Calculated properties

BSe (space group Fmm2) was studied in r2SCAN+rVV10, where its structural energy difference relative to the R-3m form equals 20.46 meV per atom.